First-principles data

r2SCAN+rVV10 gives the reaction Ru(EtCp)2 → C14H17Ru* + H* (by C-H scission; Ru(EtCp)2 = bis(ethylcyclopentadienyl)ruthenium) at a full inhibitor layer of aniline (bound by aniline + OH* → C6H6N* + H2O; 3.6 per nm²) on w-CoO(0001) with a bridging OH density of 5.7 × 10¹⁴ cm⁻² (Co native oxide model) (lateral cell area: 1.40 nm²) (remark: not checked against measurements; an unconfirmed saddle) an E<sub>TS</sub> − E(separated reactants) of 0.94 eV, a barrier height measured from the adsorbed state of 1.70 eV and an inhibitor-induced shift in transition-state energy (inhibited minus uninhibited surface, each at its best site) of 0.84 eV.
ωB97X-D3(BJ) predicts that the gas-phase ligand exchange IrF6 + SiH2Cl2 → IrHF5 + SiHCl2F has an Ir–F interatomic distance for the bond that reacts in the first reactant of 1.83 Å, a Mayer bond order of the reacting Ir-F bond in the first reactant of 0.96, a Hirshfeld stockholder charge of the first reactant's iridium atom of 0.87 e, a length of the reacting Si–H bond in the second reactant of 1.47 Å, a MBO of the reacting Si–H bond in reactant 2 of 0.94 and a Hirshfeld charge on Si in the second reactant of 0.35 e.
rev-vdW-DF2 predicts that Al(CH3)F adsorbed on Al/Rh-terminated RhAl(110) has a shortest adsorbate-to-substrate Al–Rh bond distance of 2.56 Å, a shortest Al-Al bond length at the adsorbate/surface interface of 2.74 Å, a shortest adsorbate-to-substrate F–Al bond distance of 1.92 Å, an Al–C bond distance in the adsorbate of 1.95 Å, a C–H bond distance in the adsorbate of 1.10 Å and an Al–F bond distance in the adsorbate of 1.83 Å.
HSE06 gives the potassium interstitial (K<sub>i</sub>) in hexagonal BN (μ<sub>i</sub> = μ<sub>i</sub>(pure element) for every species) (remark: a lower state may be missing; not checked against measurements) an E<sub>form</sub> (E<sub>F</sub> at midgap) of 2.49 eV, a ground-state defect charge for E<sub>F</sub> − E<sub>V</sub> = E<sub>g</sub>/2 of 1 e, a formation energy (charge +1, Fermi level at VBM) of -0.27 eV and a formation energy (charge 0, Fermi level at VBM) of 4.81 eV.
PBEsol + dilute-defect thermodynamics predicts that a titanium self-interstitial (Ti<sub>i</sub>) in Si<sub>2</sub>Ti (Fddd) (Ti-Si dumbbell at a Si site, most stable dumbbell found, cell setting a < b < c) (remark: not checked against measurements) has an apparent defect formation energy at 300 °C, stoichiometric composition of 4.09 eV, an apparent activation energy of defect formation at 300 °C for a 0.2 at.% Si excess of 5.97 eV and an apparent activation energy of defect formation at 300 °C for a 0.2 at.% Ti excess of 2.40 eV.
rev-vdW-DF2 predicts that an ordered monolayer of the alkyne C6H10 (R-C≡CH → RCC* + ½ H2, R = butyl) on clean Cu(100) (grafting density 3.94 molecules/nm², 1 per simulation cell) (remark: this kind of calculation missed its lab check) has a monolayer thickness d between the uppermost atoms of the uncoated substrate and of the molecules, neglecting H of 4.9 Å.
r2SCAN+rVV10 predicts that the reaction O-H* + ZnEt2 → O-ZnEt* + C2H6 (ZnEt2 = diethylzinc) on OH-terminated amorphous Al<sub>2</sub>O<sub>3</sub> (7.2 OH nm⁻²) (lateral cell area: 1.11 nm²) (remark: one patch of a glass that a learned potential made; the slab has a lower form) has a d<sub>TS</sub>(H–C) of the bond formed in the reaction of 1.48 Å, a d<sub>TS</sub>(Zn–O) of the bond formed in the reaction of 2.74 Å, a d<sub>TS</sub>(O–H) of the bond cleaved in the reaction of 1.21 Å, a d<sub>TS</sub>(Zn–C) of the bond cleaved in the reaction of 2.09 Å, a lower limit of the transition-state imaginary frequency of 984 cm-1 and a zero-point vibrational energy (ZPVE) correction to the transition-state energy vs separated reactants of -0.07 eV.
transition-state theory on r2SCAN+rVV10 gives the reaction SiMe3(NHSiMe3) → hmds* + H* (by N-H scission, opening one of the surface's Si-N bonds; SiMe3(NHSiMe3) = hexamethyldisilazane) on amorphous Si<sub>3</sub>N<sub>4</sub> with surface densities of 4.3 NH<sub>2</sub> and 4.3 NH per nm² (supercell area 1.16 nm², p<sub>gas</sub> = 10 Pa) (remark: this method missed its lab check on sticking probabilities; its edge-sharing tetrahedra may be unusually reactive; one patch of a glass that a learned potential made; the saddle covers only part of the step; the slab has a lower form; with estimated vibrations) a lg(A/s⁻¹) for the forward reaction of the adsorbed reactant, T = 250 °C of 9.8 and a lg(k/s⁻¹) for the reaction starting from the adsorbed state, 250 °C of -9.3.
ωB97X-D3(BJ) gives gaseous ZrMeCl⁻ (doublet, anion of: chloro(methyl)zirconium) a net atomic charge of zirconium in the Hirshfeld scheme of -0.22 e, a sum of Hirshfeld atomic charges over the CH3 ligand of -0.40 e, a net atomic charge of chlorine in the Hirshfeld scheme of -0.39 e, a Hirshfeld ρ<sub>s</sub>(Zr) of 0.98, a Hirshfeld spin population ρ<sub>s</sub>(CH₃) of 0.01 and a Hirshfeld ρ<sub>s</sub>(Cl) of 0.01.
transition-state theory on CCSD(T)//PBE0-D3(BJ) with Lindemann falloff predicts that the gas-phase reaction SiH3OCH(CH2N(CH3)2)(CH3) → SiHOCH(CH2N(CH3)2)(CH3) + H2 (remark: the same calculation in ωB97M-V missed its lab check on main-group rates) has a log10 of the rate constant in s⁻¹ at 300 °C in 100 Pa of N<sub>2</sub> of -10.6.
r2SCAN+rVV10 predicts that a neutral Sn atom on Si's site in hydrogen-passivated silicon (110) surface (periodic cell with a 1.25 nm² cross section) (remark: its k-points omit Γ, so the gap may be too wide) has a highest occupied level of the slab (with Sn in the top atomic layer, relative to vacuum) of -5.03 eV, a lowest unoccupied level of the slab (with Sn in the top atomic layer, relative to vacuum) of -3.53 eV, a highest occupied level of the slab (with Sn in the second atomic layer, relative to vacuum) of -5.00 eV and a lowest unoccupied level of the slab (with Sn in the second atomic layer, relative to vacuum) of -3.50 eV.
scalar-relativistic r2SCAN gives an isolated Fe⁰–Cd⁰ atom pair (zero of energy at infinitely separated atoms, lowest electronic state obtained) (remark: not checked against measurements) an E<sub>int</sub> at R = 2.2 Å of 0.232 eV, an E<sub>int</sub> at R = 2.4 Å of -0.200 eV and an E<sub>int</sub> at R = 2.6 Å of -0.325 eV.